At the HSE06 ΔSCF on r2SCAN+rVV10 geometries level, a surface O atom (bonded to 2 Hf, and to C of the adsorbate; accepting an H bond from O; 0.3 Å below the adsorbate-free surface's top heavy atom) beside intact adsorbed CO2 on aminated m-HfO2(001) (3.8 μ-NH2 nm⁻², 3.8 μ-OH nm⁻²) (coverage = 0.95/nm2) (remark: its lab check passed, but had no case like this; the surface is metastable, as it has a lower form; at best metastable, as a reacted form is lower) shows an O 1s core ionization energy (relative to the vacuum level of the surface with no adsorbate, calibrated using one experimental peak) of 536.18 eV and a XPS chemical shift of O 1s from the substrate component of 1.49 eV.